Calculated properties

When the recoil ejection of TiO from the surface of bare TiN(100) modified by 2:1 O-for-N replacement (5.6/nm²) (kick along the outward normal to the group TiO as a whole with ligands that it shared with its neighbours, which has 3 Ti-N, 2 Ti-O and 1 O-Ti bonds to the surface and whose Ti lies 1.77 Å below the highest atom, 0.71 nm² cell at 0 K) is calculated with r2SCAN meta-GGA, the average Bader charge on the bonded N neighbours prior to recoil is -1.69 e, the average Bader charge on the bonded O neighbours prior to recoil is -1.28 e and the average Bader charge on the bonded Ti neighbours prior to recoil is 2.13 e.